compound & symmetry & case & theory & remark & result \\
\hline
C$_{15}$H$_{10}$O$_2$ & P$\bar{1}$ & P = 0.5 GPa & r²SCAN+D3(BJ) & without LO-TO splitting & highest Γ-point phonon frequency 3237 1/cm \\
HfMoSi$_4$Ta$_4$ & P4/m & - & BEEF-vdW & - & electronic density of states near the Fermi level (within about 0.2 eV) 0.604 states/eV per atom \\
Al$_3$In$_4$N$_7$ & R3m & - & r2SCAN meta-GGA & - & atomic volume 11 Å^3/atom \\
Cl$_4$GeMn & C2/m & - & LDA+U & - & highest spin magnetic moment among all atomic sites 4.580 μB \\
MgCr2Cl6 & C2/m & - & r²SCAN+rVV10 & - & ρ 2.843 g/cm^3; average distance from each atom to its closest neighbor 2.396 Å; lattice parameter a 15.12 Å; lattice parameter b 3.735 Å; length of lattice vector c 7.245 Å; β (conventional cell) 103.2 ° \\
HfZrCr6N8 & Fmmm & on the lattice of HfZrTi6N8 & OFR2 & - & net magnetization 1.1 μB/atom \\
Al$_4$Co$_3$ & I4/mmm & - & HSE06 hybrid DFT & - & electronic density of states near the Fermi level (within about 0.2 eV) 0.166 states/eV per atom; spin polarization near E$_F$ 31.75 %; highest spin magnetic moment among all atomic sites 1.651 μB \\
Ti2Si2O7 & C2/m & +1.5% uniaxial strain along [010] & DFT (PBEsol) & - & distance from Ti to its farthest first-shell neighbor 2.096 Å; mean lateral strain ε$_{lat}$ -0.563 % \\